First-principles data

GaP, oxygen interstitial (O_i), neutral defects at 1e20 cm⁻³
functional: HSE06 (partly with r2SCAN force constants) + T-matrix and Boltzmann transport
remark: the same calculation in r2SCAN missed its lab check; rough, as an atom is too loosely held to be harmonic
lattice thermal conductivity κL at 200 K: 71.8 W/m·K
lattice thermal conductivity κL at 400 K: 40.7 W/m·K
lattice thermal conductivity κL at 600 K: 29.0 W/m·K

CHCCH* on Ru(10-11)
functional: RPBE//rev-vdW-DF2
remark: the same calculation in rev-vdW-DF2 missed its lab check
formation energy ΔEf with respect to gaseous CH4 and H2: 3.37 eV

a-Si2N2O (NH2: 1.7 nm⁻², OH: 3.4 nm⁻², NH: 3.4 nm⁻²), reaction O-H* + HfCl4 → O-HfCl3* + HCl, 1.18 nm² supercell
functional: ωB97M-V//r2SCAN+rVV10
remark: not checked against measurements; its edge-sharing tetrahedra may be unusually reactive; one patch of a glass that a learned potential made; the adsorbed by-product has given its proton to another atom; the slab has a lower form
ΔE, separated reactants → adsorbed products: -1.11 eV
desorption energy of the gaseous by-product: 0.64 eV

magnesium at the Σ5 (001) twist grain boundary in face-centered cubic rhodium, segregation site: most compressed Rh, boundary area per solute atom = 0.72 nm²
functional: r2SCAN
remark: this method missed its lab check
E_seg vs. substitutional solute in bulk Rh (E_seg < 0: segregation favored): 0.00 eV

amorphous InGaZnO4 quenched at 3 K/ps, Ga atom (bonded to 5 O; 3.86 Å from the defect) at interstitial H (charge +1; as a hydroxyl; nearest metals Ga at 2.5 Å, Ga at 2.5 Å, In at 2.7 Å, In at 2.7 Å and In at 3.0 Å)
functional: LAK on r2SCAN geometries
remark: such values missed their lab check; a learned potential made the glass
⁷¹Ga quadrupole coupling constant (C_Q): -20.2 MHz

reaction SiC* → C* + Si* on Si-terminated PtSi(011) (axes b < a < c)
functional: optB88-vdW//rev-vdW-DF2
remark: the same calculation in rev-vdW-DF2 missed its lab check
activation energy (Ea) relative to the adsorbed reactant state: 1.27 eV

substitutional Si_(1−x)Al_x (Fd-3m, x = 3.12%, [Al] = 1.5×10²¹ cm⁻³), periodic dopants in the neutral charge state, lattice vectors of the r2SCAN-relaxed undoped host, spin-orbit effects omitted
functional: HSE06 on r2SCAN geometries
remark: this method missed its lab check
calculated bandgap shift of the undoped host with the same number of holes and a uniform compensating background: 0.004 eV
m*_opt (undoped host + jellium, same hole concentration): 0.393 m_e
unscreened plasma energy of the pristine host with as many holes and a uniform compensating background charge: 2.33 eV

clean TiN(100) vs. amorphous Si3N4 (4.3 NH2/nm², 4.3 NH/nm²), initial uptake of hydridodimethylaluminium with no inhibitor, precursor supplied at 10 Pa
functional: transition-state theory on r2SCAN+rVV10 (no better than guessing on published processes)
remark: this method missed its lab check on sticking probabilities; first steps on ideal surfaces, not a film's selectivity; one patch of a glass that a learned potential made; the slab has a lower form; this approach missed its lab check on selectivity; uptake on Si3N4 may be too high; uptake on TiN(100) may be too high
log₁₀ of the uptake selectivity ratio, TiN(100) over Si3N4, at 150 °C: 0.0
log₁₀ of the uptake selectivity ratio, TiN(100) over Si3N4, at 250 °C: 0.0
log₁₀ of the uptake selectivity ratio, TiN(100) over Si3N4, at 350 °C: 0.0

H3PO4-mediated aqueous Si–N bond hydrolysis in the Si(OSiH3)(NH2)2-NHSiH3 cluster model of SiO_xN_y, extra explicit waters: 3, etchant: 1 M, mechanism: associative
functional: ωB97M-V/C-PCM//B3LYP-D4
remark: this method missed its lab check
Gibbs free energy of intermediate 7 (adduct) relative to the separated reactants at 25 °C: 13.1 kJ mol⁻¹
Gibbs energy of the eighth transition state relative to the separated reactants (Si-N breaks, 25 °C): 29.2 kJ/mol
Gibbs free energy of the product complex relative to the separated reactants at 25 °C: -46.0 kJ mol⁻¹

amorphous 5:1:3 indium-gallium-zinc oxide, In atom (bonded to 5 O; 3.81 Å from the defect) at interstitial H (charge -1; as H on metal; nearest metals In at 1.9 Å, In at 1.9 Å, In at 2.5 Å, In at 2.8 Å and Zn at 3.3 Å)
functional: r2SCAN
remark: not checked against measurements; a learned potential made the glass; usually not the lowest form at this charge; without the cell's charged background, about 0.2 eV higher per unit of positive charge; with the core hole its sign may differ
In 1s XPS binding energy shift (initial-state approximation) referenced to the mean of all In sites in the defect-free film: 0.45 eV
change in the atom's initial-state In 1s binding energy on introducing the defect: -0.23 eV

c-In2O3, sulfur dopant on an oxygen site (S_O), N↑ − N↓ equivalent to 1 μB at q = +1 and 0 μB at q = 0
functional: r2SCAN
remark: one charge is never the lowest (negative U); such values missed their lab check
effective mode energy in charge state +1, one-dimensional +1/0 configuration coordinate: 22 meV
relaxation energy in charge state 0, from the equilibrium geometry of charge state +1: 1.01 eV
Huang–Rhys factor in charge state 0, starting from the geometry of charge state +1: 31
effective mode energy in charge state 0, one-dimensional +1/0 configuration coordinate: 29 meV

gas-phase DEA pathway of HfCl(NH2)2 with HfCl(NH2)⁻ as the ionic fragment and NH2 as the neutral fragment
functional: CCSD(T)//ωB97X-D3(BJ)
remark: not checked against measurements
thermodynamic energy threshold E_thr at 0 K: 3.63 eV

Ca and Hf co-doped wurtzite GaN (4.17% and 4.17% of cation sites, respectively), stress-free, one Ga44Ca2Hf2N48 SQS, homogeneous ferroelectric reversal along the path through the layered-hexagonal nonpolar reference
functional: r2SCAN+rVV10
mean anion displacement relative to the cations: 1.264 Å
effective anion charge averaged over the switching path: -2.98 e

clean TiN(100) surface, reaction PhSH → SPh* + H* (by S-H scission, on the surface's metal atoms; PhSH = benzenethiol), 1.16 nm² supercell
functional: RPBE//r2SCAN+rVV10
remark: r2SCAN+rVV10 missed its lab check on barriers; a structure isn't fully relaxed
Ea from the adsorbed state: 0.53 eV
ETS relative to the separated reactants: 0.85 eV

monoclinic ZrO2(-111) hydroxylated to 4.5 bridged OH groups/nm², reacted F2 (split into 2 × F (on Zr)), adsorbed at an areal density of 0.75/nm²
functional: r2SCAN on r2SCAN+rVV10 geometries
remark: other products may be lower
adsorption-induced vacuum level shift ΔE_vac (relative to the surface without adsorbate): 0.35 eV

OH-terminated amorphous SiO2 (4.1 OH nm⁻²), reaction O-[C3H9Si]* + Ta(NMe2)5 → O-Ta(NMe2)4* + [C3H9Si]NMe2 (Ta(NMe2)5 = pentakis(dimethylamido)tantalum) at a full inhibitor layer of (dimethylamino)trimethylsilane (bound by SiMe3(NMe2) + H* → SiC3H9* + C2H7N; 2.8 per nm²), 10 Pa gas pressure, 1.45 nm² cell
functional: transition-state theory on HSE06-D3(BJ)//r2SCAN+rVV10
remark: not checked against measurements; from a constrained structure, not a true saddle; one patch of a glass that a learned potential made; the final products' energy is unknown; the slab has a lower form; with estimated vibrations
log10 of the net rate per site in s⁻¹ at 150 °C, ignoring competing reactions: -39.7
log10 of the net rate per site in s⁻¹ at 250 °C, ignoring competing reactions: -32.7
log10 of the net rate per site in s⁻¹ at 350 °C, ignoring competing reactions: -27.9

β-Si3N4(0001) with 6.0 NH2 and 6.0 NH per nm², band of the bend of NH bonded to two Si (mixed with the antisymmetric Si-N stretch of NH bonded to two Si; one mode per cell) at the reacting site after the step N-H* + Hf(NEtMe)4 → N-Hf(NEtMe)3* + HNEtMe, 1.5 nm² cell
functional: PBEsol
remark: such values missed their lab check in r2SCAN+rVV10; the product may have lower forms
harmonic wavenumber: 1114 1/cm

IrF adsorbed at the (011) face of IrSi with Si termination (axis convention b < a < c)
functional: RPBE//rev-vdW-DF2
remark: the same calculation in rev-vdW-DF2 missed its lab check
formation energy relative to Ir(s), HF(g) and H2(g): 0.65 eV

gaseous SiMe2(SiMe3)⁻, singlet, anion of: dimethyl(trimethylsilyl)silicon
functional: ωB97X-D3(BJ)
Hirshfeld (stockholder) charge of the central Si: -0.22 e
Hirshfeld charge on each CH3 ligand: -0.24 e
Hirshfeld charge on the trimethylsilyl ligand: -0.30 e

CH2CCH* dissociation into CH2C* and CH* on the Al-terminated θ-CuAl2(001) surface
functional: harmonic transition-state theory on rev-vdW-DF2
remark: this method missed its lab check on barriers
log10 of the forward rate coefficient in s⁻¹ at 200 °C: -4.8
log10 of the forward rate coefficient in s⁻¹ at 300 °C: -1.5
log10 of the forward rate coefficient in s⁻¹ at 400 °C: 0.8
lg(k_rev/s⁻¹) at 300 °C, site-normalised, unit coverages: -1.2

the reaction CH2CH* + O* → CH2C* + OH* on Co(0001)
functional: rev-vdW-DF2
remark: not checked against measurements
surface reaction energy ΔE, each adsorbate in its own cell: 0.00 eV

t-phase (P42/nmc) Hf0.5Zr0.5O2 with W dopants on 6.25% and compensating vacancies on 3.12% of the cation sublattice, 0 GPa, Zr15Hf14W2O64 quasirandom supercell, single configuration
functional: LDA
remark: not checked against measurements; the tetragonal cell is distorted, and is tetragonal only on average
average ion-clamped dielectric constant ε∞: 5.41

hydroxylated rutile SnO2(110), with 4.7 terminal OH and 4.7 bridging OH per nm², reaction SiMe3(NMe2) → SiC5H15N(H)* (in which the surface's O-H bond parts, with what it took from the surface in brackets; SiMe3(NMe2) = (dimethylamino)trimethylsilane), 1.29 nm² supercell
functional: r2SCAN+rVV10
remark: not checked against measurements; sensitive to the slab's thickness
ΔE, separated reactants → adsorbed products: -1.00 eV

amorphous-phase Zr2Al2O7, reaction Zr-O + H2O → Zr-OH + H-O of one molecule with one Zr-O bond, attack on the Zr of an ZrO7 unit at one 2.23 Å bond chosen for a low saddle point, leaving O shared by 3 Zr at 87° and 146° to that bond
functional: PBE0-D3(BJ) on r2SCAN+rVV10 geometries
remark: a learned potential made the glass; the molecule falls apart with no barrier
calculated zone-center band gap of the reacted supercell: 6.23 eV